Calculated properties

Q: What does ωB97M-V//r²SCAN+rVV10 give for the reaction [C4H12NSi]* + Ru(chd)(CO)3 → [C4H12NSi]Ru(chd)(CO)2* + CO (Ru(chd)(CO)3 = tricarbonyl(1,3-cyclohexadiene)ruthenium) at a full inhibitor layer of bis(dimethylamino)dimethylsilane (bound by SiMe2(NMe2)2 + H* → SiC4H12N* + C2H7N; 2.1 per nm²) on amorphous SiO2 with 4.1 OH per nm² (1.45 nm² cell) (remark: not checked against measurements; an unconfirmed saddle; one patch of a glass that a learned potential made; the slab has a lower form)?
A: The ΔETS (vs. separated reactants) is 1.08 eV and the activation barrier from the adsorbed state is 1.89 eV.